Computed values

LaPd2Zn [Pnma] by r²SCAN → bulk modulus 92 GPa
ErCu4Ag [F-43m] by r²SCAN+rVV10 → bulk modulus 130 GPa
NbMnB3 [Cmcm] by r²SCAN → bulk modulus 258 GPa
D03 Ta3W by PBEsol → bulk modulus 235 GPa
W3Mo [Fm-3m] by PBEsol → bulk modulus 314 GPa
Ho2SnI2 [R-3m] by r²SCAN+rVV10 → bulk modulus 25 GPa
Mg3CdS4 [P-43m] by r²SCAN+rVV10 → bulk modulus 61 GPa
Zr2CoNi6 [C2/m] by r²SCAN → bulk modulus 189 GPa
NiGaF6 [R-3] by r²SCAN → bulk modulus 46 GPa
CBrF3 [P21/c] by r²SCAN+rVV10 → bulk modulus 9 GPa
ReSbO6 [P21/m] by r²SCAN → bulk modulus 76 GPa
Pb31FeSe32 [Fmm2] by r²SCAN+rVV10 → bulk modulus 51 GPa
rock salt TiN by r²SCAN+rVV10 → bulk modulus 303 GPa; vs measured: bulk modulus = 270 GPa (polycrystal, 298 K)
PbPtTe [P213] by r²SCAN → bulk modulus 91 GPa
NiC4O4 [Pa-3] by r²SCAN+rVV10 → bulk modulus 10 GPa
CaYBiSe4 [Pnma] by r²SCAN+rVV10 → bulk modulus 56 GPa
ZnZrF6 [R-3] by r²SCAN → bulk modulus 12 GPa
Cs3PbSb3 [Cm] by r²SCAN+rVV10 → bulk modulus 19 GPa
LiSrGaN2 [P21/c] by r²SCAN → bulk modulus 94 GPa
InSb2Se3 [C2/m] by r²SCAN+rVV10 → bulk modulus 24 GPa
BaBe2N2 [I4/mcm] by r²SCAN → bulk modulus 105 GPa
YCoW2O8 [P-1] by r²SCAN+U → bulk modulus 158 GPa
Sc6MnRu5 [Immm] by r²SCAN → bulk modulus 135 GPa
Fe5Al2Si [I4/mmm] by r²SCAN → bulk modulus 140 GPa